Simulation summary

Sn5SSe3Te (R3m) by PET-OMat-S (machine-learned potential) → formation energy -0.4 eV per atom
Ca2AuZn2 (Immm) by DFT (r2SCAN) → electronic density of states near the Fermi level (within about 0.2 eV) 0.554 states/eV per atom, polarization-averaged intraband plasma energy 5.148 eV, ρ0λ averaged over transport directions 12.77 10⁻¹⁶ Ω m²
In2AlGaAs2Sb2 (Pm) by SG4 → lowest q = 0 optical phonon frequency ν_opt (minus sign if imaginary) 37.73 cm⁻¹
GaAuBi2 (R3m), under an applied pressure of 1.5 GPa by DFT-PBEsol → electronic density of states near the Fermi level (within about 0.2 eV) 0.508 states/eV per atom, mean carrier speed at the Fermi energy 6.291 10⁵ m/s
TaPd2Ni (P4/mmm), -3.6% biaxial strain parallel to (001) by PET-OMat-S (machine-learned potential) (remark: without LO-TO splitting) → highest optical phonon frequency at Γ 244 cm⁻¹
MgYFe4 (F-43m) by DFT-PBEsol (remark: without LO-TO splitting) → highest optical phonon frequency at Γ 273 cm⁻¹
LiYS2 (R-3m) by DFT (r2SCAN) → atomic volume 20 Å3/atom
IrPdO2 (R-3m) by vdW-DF3-opt1 → atomic volume 12 Å3/atom